Formula  Case  Functional  Remark  Result
Al(hfac) adsorbed on Rh(111)  hfac: hexafluoroacetylacetonate  rev-vdW-DF2  this method missed its lab check  formation energy with Al(s), H2O(g), CH4(g), HF(g) and H2(g) as reference species 5.99 eV
adsorbed CH3N(CH)CH3 on Co(0001)  -  rev-vdW-DF2  this method missed its lab check  E_form (ref. CH4(g), NH3(g), H2(g)) 2.52 eV
TaCp adsorbed on Al-terminated Al3Ta(110)  -  r2SCAN+rVV10//rev-vdW-DF2  the same calculation in rev-vdW-DF2 missed its lab check  reaction energy of formation from solid tantalum, gaseous CH4 and gaseous H2 5.60 eV
interstitial Cl in amorphous In-Ga-Zn oxide (In:Ga:Zn = 1:3:2)  mean over sites, Fermi level at the conduction band minimum, against ½Cl2  DFT (r2SCAN)  a learned potential made the glass; not checked against measurements  defect formation energy, q = -1 -1.05 eV
Al(N(CH3)2) adsorbed on Al/Sc-terminated Al3Sc(111)  -  RPBE//rev-vdW-DF2  the same calculation in rev-vdW-DF2 missed its lab check  formation energy relative to Al(s), CH4(g), NH3(g) and H2(g) 1.80 eV
interstitial oxygen near the interface between Si4O5N2 and Si(001)  0.8 Å into the Si from interface 2, bonded to 2 Si at charge 0, Fermi level at the VBM of Si, against O2 molecules  DFT (r2SCAN)  one site in one model; not checked against measurements  formation energy (q = 0) -4.06 eV
Ti(CH3CH(CH3)O)(CH3C(CH3)O) adsorbed on Si/Ti-terminated C54-TiSi2(131) (axes a < b < c)  -  RPBE//rev-vdW-DF2  the same calculation in rev-vdW-DF2 missed its lab check  formation energy relative to Ti(s), CH4(g), H2O(g) and H2(g) 2.18 eV
MoCp(NO) adsorbed on Mo(321)  -  r2SCAN+rVV10//rev-vdW-DF2  the same calculation in rev-vdW-DF2 missed its lab check; some starts fell apart, so it may be short-lived  formation energy with Mo(s), CH4(g), NH3(g), H2O(g) and H2(g) as reference species 4.87 eV